Computed values

La5P4As, (001)-oriented film, ~11 Å thick ({110} of the parent cubic lattice), outermost La replaced by Sc; PBEsol+SOC; electronic DOS in a window of about ±0.2 eV centered on the Fermi energy 0.608 states/eV per atom
TiNbC [R3m], (11-20) surface, 7.7 Å film; PBEsol; electronic DOS in a window of about ±0.2 eV centered on the Fermi energy 0.927 states/eV per atom
PdSe [R3m]; LDA; electronic DOS in a window of about ±0.2 eV centered on the Fermi energy 0.479 states/eV per atom
In2GaTe2Se [I4mm]; PBEsol; electronic DOS in a window of about ±0.2 eV centered on the Fermi energy 0.467 states/eV per atom